DFT results

At the DFT-r2SCAN level, CsSc(HPO4)2 (space group P21/c) shows an enthalpy of formation of -2.5 eV per atom.